Computed values

When acetic acid adsorbed on TiN(111), with a full layer of O in the places of the next N (coverage 1.08 per nm², intact) is calculated with vdW-DF2 (remark: an idealized termination; at best metastable, as a reacted form is lower in r2SCAN+rVV10; a bond of the surface opens), the shortest bond from adsorbate O to surface Ti is 2.05 Å.
We ran optB88-vdW//r2SCAN+rVV10 on the reaction MoO2Cl2 → MoOCl2* + O* at a full inhibitor layer of butylphosphonic acid (bound by BuPO3H2 → PC4H10O3* + ½ H2; 5.4 per nm²) on clean W(110) surface (A = 1.48 nm² per cell) (remark: not checked against measurements; other bonds change too; the inhibitors move aside, over an unknown barrier) and found that its reaction energy (from the separated reactants to the adsorbed products) is -0.62 eV.
We ran DFT-r2SCAN on HfO2 (Pca2₁) (biaxially strained (0%) (011) film, monodomain state, direction 1 the long axis and direction 3 the polar axis, with P measured from fluorite) (remark: not checked against measurements) and found that its elastic constant C11 is 392 GPa, its elastic constant C22 is 419 GPa, its elastic constant C33 is 411 GPa, its elastic constant C23 is 134 GPa, its elastic constant C13 is 112 GPa and its elastic constant C12 is 149 GPa.
We ran rev-vdW-DF2 on CHNH on the Si/Ti-terminated C54 TiSi2(131) surface (a < b < c setting) and found that its net Bader charge on the adsorbate is -1.51 e, its work function change on adsorption (one adsorbate per 1.11 nm²) is -0.40 eV and its highest harmonic wavenumber of the adsorbate is 3379 cm-1.
When substitutional Ge at the Sc site 2.6 Å below the Al/Sc-terminated Al3Sc(111) surface is calculated with RPBE on rescaled rev-vdW-DF2 geometries (remark: the same calculation in rev-vdW-DF2 missed its lab check on pure metals), the substitution energy (Ge taken from solid Ge, Sc returned to solid Sc) is 2.41 eV and the segregation energy (from the like site 4.9 Å deep, negative if this site is favored) is -0.42 eV.
When the reaction SiH4(g) + H* → SiH3* + H2(g) (exchange with a surface group; the molecule's H atom bonds to the surface group's H atom, and the rest of the molecule stays on the surface) at a surface Al atom on H/AlN(0001) (H-covered to 0.75 monolayer, 1.00 nm² periodic surface cell) is calculated with r2SCAN+rVV10, the zero-point correction to the activation barrier (from the adsorbed state) is -0.05 eV, the zero-point correction to the transition-state energy (relative to the separated reactants) is 0.00 eV, the zero-point correction to the adsorption energy before reaction is 0.05 eV and the zero-point correction to the reaction energy (from the separated reactants to the separated products) is -0.08 eV.
We ran DFT-HSE06 on a B substitutional on Si (B_Si) in 3C-silicon carbide (F-43m) (3C polytype, charge 0, spin 1/2, about C3v symmetry, nucleus: Si with 4 C at 1.89 Å, 4.65 Å from the atom with the most spin, mean of 3 alike) and found that its net spin on the atom (in its Voronoi cell) is 0.005 electrons, its net p spin on the atom (in its PAW sphere) is 0.002 electrons and its net d spin on the atom (in its PAW sphere) is 0.001 electrons.
We ran rev-vdW-DF2 on the reaction Mo((CH3)3CN)2* → Mo((CH3)3CN)* + (CH3)3CN* on Si-terminated tetragonal MoSi2(112) (remark: this method missed its lab check; the saddle has no imaginary mode on a rigid slab; a much lower path may exist) and found that its activation barrier from the adsorbed reactant is 1.24 eV.